First-principles data

compound	case	theory	remark	C_Q (e²qQ/h) of ¹⁷O [MHz]	EFG asymmetry parameter η
underdense amorphous InGaZnO₄ of density 4.75 g/cm³	O atom (bonded to 1 In and 3 Zn; 3.70 Å from the defect) at an O vacancy (charge 0; the missing O was bonded to 2 Ga and 1 Zn; nearest metals Ga at 2.1 Å, Ga at 2.4 Å, Zn at 2.6 Å, In at 3.6 Å and In at 3.6 Å)	r²SCAN	such values missed their lab check; a learned potential made the glass	3.68	0.65